Calculated properties

Q: What does RPBE ΔSCF on r²SCAN+rVV10 geometries give for a surface Co atom (bonded to 9 Co, and to Cl of the adsorbate; 0.1 Å above the adsorbate-free surface's top heavy atom; one of 5 alike) beside reacted SiCl4 (split into Cl2Si (on Co) and 2 × Cl (on Co)) on Co(0001) (clean surface) (adsorbate coverage of 1.19 per nm²) (remark: its lab check passed, but had no case like this; other products may be lower; about the mean of a spin-split line)?
A: The core-level Co 2p3/2 binding-energy shift (relative to the substrate's own line) is -0.20 eV.

Task: estimate the PBEsol ΔSCF on r²SCAN+rVV10 geometries result for a surface Co atom (bonded to 6 Si, and to C of the adsorbate; 0.5 Å below the adsorbate-free surface's top heavy atom) beside reacted CF2 (split into CF (on Co and Si) and F (on Si)) on Si-terminated bare CoSi2(111) surface (outermost trilayer Si-Co-Si) (adsorbate coverage of 0.91 per nm²) (remark: its lab check passed, but had no case like this; other products may be lower).
Answer: core-level Co 2p3/2 binding-energy shift (relative to the substrate's own line) -0.27 eV